First-principles data

rVV10 run on alpha-quartz SiO2 in P3_121 finished: relative energy vs. the P3221 polymorph = 0.00 meV atom⁻¹
PBE+D3 run on rutile SnO2 in P42/mnm (remark: doubtful: it includes the strain energy of another functional's geometry) finished: relative energy vs. the P3221 polymorph = -351.5 meV atom⁻¹